Calculations on interstitial H in ZnWN2 (P63/mmc) with a hydrogen-like model (on r2SCAN's band mass) (remark: a hydrogen-like estimate) yield a defect's donor level, below the conduction-band bottom of 0.01 eV and a defect's deepest level, from the nearer band edge of 0.01 eV.